formula  symmetry  functional  remark  ΔH$_f$ [eV per atom]
Gd3Sn7  Cmmm  HSE06  -  -0.56
Ta$_2$Co$_7$  C2/m, No. 12  r2SCAN  -  -0.11
BaHg$_4$Sb$_2$  C2/m, No. 12  N12  -  -0.22
KCdCO$_3$F  P$\bar{6}$m2, No. 187  r2SCAN  -  -1.93
LaMnCoP$_2$  F222, No. 22  r2SCAN  doubtful: it includes the strain energy of another functional's geometry  -0.96
Ba2InP2  Cmc21  HSE06  doubtful: it includes the strain energy of another functional's geometry  -0.90
Cr$_2$NiZn  P4/mmm, No. 123  HSE06  doubtful: it includes the strain energy of another functional's geometry  0.12
Cu$_2$Sc$_4$AsPSe$_4$  C222, No. 21  PBEsol  -  -0.92
Ti$_2$CrSi$_6$  C222, No. 21  MACE-MPA-0 (machine-learned potential)  -  -0.48
Mn$_3$SeO$_8$  P2, No. 3  PBEsol  not the ground state  -1.44
TiGe$_2$O$_6$  P$\bar{3}$1m, No. 162  RPA@r2SCAN  -  -2.25
HgZnSn$_2$Sb$_4$  Ama2, No. 40  vdW-DF-cx  doubtful: it includes the strain energy of another functional's geometry  0.07